First-principles data

crystal & space group & method & result \\
\hline
Cs$_{3}$U$_{3}$NpS$_{8}$ & R$\bar{3}$m, #166 & r²SCAN+rVV10 & neptunium 5f occupation number per atom 4.1; normalized first moment of the occupied Np 5f projected density of states about E$_{F}$ -1.17 eV; sulfur 3p occupation number per atom 4.7; normalized first moment of the occupied S 3p projected density of states about E$_{F}$ -3.71 eV \\
Ca$_{2}$Zn$_{2}$Bi$_{3}$ & C2/m, #12 & r²SCAN+rVV10 & zinc 3d occupation number per atom 10; normalized first moment of the occupied Zn 3d projected density of states about E$_{F}$ -7.82 eV; bismuth 6s occupation number per atom 1.8; normalized first moment of the occupied Bi 6s projected density of states about E$_{F}$ -11.34 eV; bismuth 6p occupation number per atom 4.5; normalized first moment of the occupied Bi 6p projected density of states about E$_{F}$ -2.68 eV \\
Sr2ZrMoO6 & P21/c & r²SCAN+U & zirconium 4d occupation number per atom 1.9; Zr 4d-band center vs. VBM (occupied states) -4.41 eV; molybdenum 4d occupation number per atom 3.7; Mo 4d-band center vs. VBM (occupied states) -3.85 eV; oxygen 2p occupation number per atom 5.1; O 2p-band center vs. VBM (occupied states) -3.48 eV \\
YbPdGe & Imm2, #44 & r2SCAN & ytterbium 5d occupation number per atom 1.9; normalized first moment of the occupied Yb 5d projected density of states about E$_{F}$ -3.44 eV; ytterbium 4f occupation number per atom 13.6; normalized first moment of the occupied Yb 4f projected density of states about E$_{F}$ -0.47 eV; palladium 4d occupation number per atom 9.2; normalized first moment of the occupied Pd 4d projected density of states about E$_{F}$ -3.37 eV \\
Rh$_{4}$Sn$_{3}$Bi & Pm, #6 & r2SCAN & bismuth 6s occupation number per atom 1.7; normalized first moment of the occupied Bi 6s projected density of states about E$_{F}$ -11.51 eV; bismuth 6p occupation number per atom 3.0; normalized first moment of the occupied Bi 6p projected density of states about E$_{F}$ -3.70 eV \\
Tl$_{8}$HgO$_{4}$ & C2/m, #12 & r²SCAN+rVV10 & oxygen 2p occupation number per atom 4.9; normalized first moment of the occupied O 2p projected density of states about E$_{F}$ -2.92 eV \\
Ce3RhPt2InPb2 & Amm2 & r2SCAN & platinum 5d occupation number per atom 8.9; normalized first moment of the occupied Pt 5d projected density of states about E$_{F}$ -3.40 eV; indium 5s occupation number per atom 1.1; normalized first moment of the occupied In 5s projected density of states about E$_{F}$ -5.73 eV; indium 5p occupation number per atom 2.0; normalized first moment of the occupied In 5p projected density of states about E$_{F}$ -2.31 eV \\
KAcPo2 & R-3m & r²SCAN+rVV10 & potassium 3p occupation number per atom 6.0; K 3p-band center vs. VBM (occupied states) -13.62 eV; actinium 6d occupation number per atom 1.8; Ac 6d-band center vs. VBM (occupied states) -2.04 eV; actinium 5f occupation number per atom 0.4; Ac 5f-band center vs. VBM (occupied states) -1.68 eV \\
Cs$_{3}$Ac$_{3}$ThSe$_{8}$ & R$\bar{3}$m, #166 & r²SCAN+rVV10 & cesium 5p occupation number per atom 6.0; Cs 5p-band center vs. VBM (occupied states) -7.58 eV; actinium 6d occupation number per atom 1.7; actinium 5f occupation number per atom 0.4; Ac 5f-band center vs. VBM (occupied states) -1.77 eV; thorium 6d occupation number per atom 2.2 \\
V$_{3}$Ga$_{2}$C & P4$_{1}$32, #213 & r2SCAN & vanadium 3d occupation number per atom 3.9; normalized first moment of the occupied V 3d projected density of states about E$_{F}$ -2.29 eV; gallium 4s occupation number per atom 1.0; normalized first moment of the occupied Ga 4s projected density of states about E$_{F}$ -8.24 eV; gallium 4p occupation number per atom 2.5; normalized first moment of the occupied Ga 4p projected density of states about E$_{F}$ -4.25 eV \\
Ag2MnFe2(PO4)3 & C2/c & r²SCAN+U & silver 4d occupation number per atom 9.9; Ag 4d-band center vs. VBM (occupied states) -2.04 eV; manganese 3d occupation number per atom 5.2; Mn 3d-band center vs. VBM (occupied states) -2.74 eV; iron 3d occupation number per atom 5.9; Fe 3d-band center vs. VBM (occupied states) -5.52 eV \\
γ-cupric molybdate & - & r2SCAN & copper 3d occupation number per atom 9.2; Cu 3d-band center vs. VBM (occupied states) -1.90 eV; molybdenum 4d occupation number per atom 3.4; Mo 4d-band center vs. VBM (occupied states) -5.05 eV; oxygen 2p occupation number per atom 4.8; O 2p-band center vs. VBM (occupied states) -3.56 eV \\
Ba$_{3}$Ag$_{4}$Al$_{7}$ & C2/m, #12 & r2SCAN & barium 5p occupation number per atom 6.0; normalized first moment of the occupied Ba 5p projected density of states about E$_{F}$ -13.79 eV; silver 4d occupation number per atom 9.8; normalized first moment of the occupied Ag 4d projected density of states about E$_{F}$ -5.53 eV; aluminum 3p occupation number per atom 2.5; normalized first moment of the occupied Al 3p projected density of states about E$_{F}$ -2.81 eV \\
La$_{2}$Rh$_{4}$GeP$_{3}$ & P$\bar{4}$m2, #115 & r2SCAN & germanium 4s occupation number per atom 1.3; normalized first moment of the occupied Ge 4s projected density of states about E$_{F}$ -9.22 eV; germanium 4p occupation number per atom 2.6; normalized first moment of the occupied Ge 4p projected density of states about E$_{F}$ -3.71 eV; phosphorus 3p occupation number per atom 3.5; normalized first moment of the occupied P 3p projected density of states about E$_{F}$ -4.47 eV \\
ScZrZn$_{4}$ & Immm, #71 & r2SCAN & scandium 3d occupation number per atom 2.1; normalized first moment of the occupied Sc 3d projected density of states about E$_{F}$ -1.61 eV; zirconium 4d occupation number per atom 3.7; normalized first moment of the occupied Zr 4d projected density of states about E$_{F}$ -1.71 eV; zinc 3d occupation number per atom 9.9; normalized first moment of the occupied Zn 3d projected density of states about E$_{F}$ -7.27 eV \\
LaPdAgAl2 & P4/nmm & r2SCAN & lanthanum 5d occupation number per atom 2.1; normalized first moment of the occupied La 5d projected density of states about E$_{F}$ -2.15 eV; lanthanum 4f occupation number per atom 0.1; normalized first moment of the occupied La 4f projected density of states about E$_{F}$ -1.73 eV; palladium 4d occupation number per atom 9.3; normalized first moment of the occupied Pd 4d projected density of states about E$_{F}$ -3.55 eV \\
BaCaSn & P4/nmm, #129 & r2SCAN & barium 5p occupation number per atom 6.0; Ba 5p-band center vs. VBM (occupied states) -14.06 eV; tin 5s occupation number per atom 1.7; Sn 5s-band center vs. VBM (occupied states) -6.30 eV; tin 5p occupation number per atom 4.5; Sn 5p-band center vs. VBM (occupied states) -0.84 eV \\
Pd$_{8}$Si$_{2}$Se & C2/m, #12 & r2SCAN & palladium 4d occupation number per atom 9.3; normalized first moment of the occupied Pd 4d projected density of states about E$_{F}$ -3.12 eV; silicon 3p occupation number per atom 2.6; normalized first moment of the occupied Si 3p projected density of states about E$_{F}$ -4.76 eV; selenium 4p occupation number per atom 4.3; normalized first moment of the occupied Se 4p projected density of states about E$_{F}$ -5.00 eV \\
Rb$_{3}$Pm$_{3}$PaS$_{8}$ & R$\bar{3}$m, #166 & r²SCAN+rVV10 & rubidium 4p occupation number per atom 6.0; Rb 4p-band center vs. VBM (occupied states) -12.03 eV; promethium 5d occupation number per atom 1.8; protactinium 6d occupation number per atom 2.4; protactinium 5f occupation number per atom 1.8; Pa 5f-band center vs. VBM (occupied states) -1.31 eV \\
Cu3(TeO3)2Cl2 & C2/m & r²SCAN+U+rVV10 & chlorine 3p occupation number per atom 5.6; Cl 3p-band center vs. VBM (occupied states) -1.81 eV; oxygen 2p occupation number per atom 5.1; O 2p-band center vs. VBM (occupied states) -3.16 eV \\
La$_{5}$NiIn$_{2}$ & Pbam, #55 & r2SCAN & lanthanum 5d occupation number per atom 2.2; normalized first moment of the occupied La 5d projected density of states about E$_{F}$ -1.33 eV; lanthanum 4f occupation number per atom 0.1; normalized first moment of the occupied La 4f projected density of states about E$_{F}$ -1.05 eV; nickel 3d occupation number per atom 8.8; normalized first moment of the occupied Ni 3d projected density of states about E$_{F}$ -2.21 eV \\
YCoZn$_{4}$ & F$\bar{4}$3m, #216 & r2SCAN & yttrium 4d occupation number per atom 2.9; normalized first moment of the occupied Y 4d projected density of states about E$_{F}$ -2.65 eV; cobalt 3d occupation number per atom 7.9; normalized first moment of the occupied Co 3d projected density of states about E$_{F}$ -1.89 eV; zinc 3d occupation number per atom 9.9; normalized first moment of the occupied Zn 3d projected density of states about E$_{F}$ -7.90 eV \\
La$_{2}$PdCuGe$_{2}$ & P$\bar{6}$m2, #187 & r2SCAN & lanthanum 5d occupation number per atom 2.0; normalized first moment of the occupied La 5d projected density of states about E$_{F}$ -2.18 eV; lanthanum 4f occupation number per atom 0.2; normalized first moment of the occupied La 4f projected density of states about E$_{F}$ -1.39 eV; palladium 4d occupation number per atom 9.2; normalized first moment of the occupied Pd 4d projected density of states about E$_{F}$ -3.25 eV \\
Y$_{2}$NiGeO$_{6}$ & P2$_{1}$/c, #14 & r²SCAN+U & yttrium 4d occupation number per atom 1.2; Y 4d-band center vs. VBM (occupied states) -3.04 eV; nickel 3d occupation number per atom 8.2; Ni 3d-band center vs. VBM (occupied states) -2.61 eV; germanium 4s occupation number per atom 0.6; Ge 4s-band center vs. VBM (occupied states) -7.64 eV \\
MnPdAsO$_{6}$ & C2/c, #15 & r²SCAN+U & manganese 3d occupation number per atom 4.9; Mn 3d-band center vs. VBM (occupied states) -3.89 eV; palladium 4d occupation number per atom 7.8; Pd 4d-band center vs. VBM (occupied states) -4.19 eV; arsenic 4s occupation number per atom 0.7; As 4s-band center vs. VBM (occupied states) -9.85 eV \\
ZnAl$_{2}$VO$_{6}$ & C2/c, #15 & r²SCAN+U & oxygen 2p occupation number per atom 5.1; O 2p-band center vs. VBM (occupied states) -3.99 eV \\
Cu$_{6}$Zn$_{3}$Si & P2$_{1}$/m, #11 & r2SCAN & copper 3d occupation number per atom 9.8; normalized first moment of the occupied Cu 3d projected density of states about E$_{F}$ -3.49 eV; zinc 3d occupation number per atom 10; normalized first moment of the occupied Zn 3d projected density of states about E$_{F}$ -7.81 eV; silicon 3p occupation number per atom 3.4; normalized first moment of the occupied Si 3p projected density of states about E$_{F}$ -4.86 eV \\
LaCr$_{4}$C$_{4}$ & I4/m, #87 & r2SCAN & lanthanum 5d occupation number per atom 2.1; lanthanum 4f occupation number per atom 0.3; normalized first moment of the occupied La 4f projected density of states about E$_{F}$ -2.46 eV; chromium 3d occupation number per atom 5.0; normalized first moment of the occupied Cr 3d projected density of states about E$_{F}$ -2.62 eV; carbon 2p occupation number per atom 3.2 \\
ScPaVO$_{6}$ & C2, #5 & r2SCAN & scandium 3d occupation number per atom 1.2; Sc 3d-band center vs. VBM (occupied states) -4.29 eV; protactinium 6d occupation number per atom 1.5; Pa 6d-band center vs. VBM (occupied states) -4.86 eV; protactinium 5f occupation number per atom 1.4; Pa 5f-band center vs. VBM (occupied states) -3.49 eV \\
Sr5Sb2OS & P4/mmm & r²SCAN+rVV10 & antimony 5s occupation number per atom 1.8; Sb 5s-band center vs. VBM (occupied states) -8.12 eV; antimony 5p occupation number per atom 5.0; Sb 5p-band center vs. VBM (occupied states) -1.23 eV; oxygen 2p occupation number per atom 5.4; O 2p-band center vs. VBM (occupied states) -3.20 eV \\
barium metavanadate (BaV$_{2}$O$_{6}$) & C222, #21 & r2SCAN & barium 5p occupation number per atom 6.0; Ba 5p-band center vs. VBM (occupied states) -9.82 eV; vanadium 3d occupation number per atom 2.9; V 3d-band center vs. VBM (occupied states) -2.93 eV; oxygen 2p occupation number per atom 4.8; O 2p-band center vs. VBM (occupied states) -1.90 eV \\
Ho2Nb3Ge4 & Pnma & r2SCAN & germanium 4p occupation number per atom 2.9; normalized first moment of the occupied Ge 4p projected density of states about E$_{F}$ -2.97 eV \\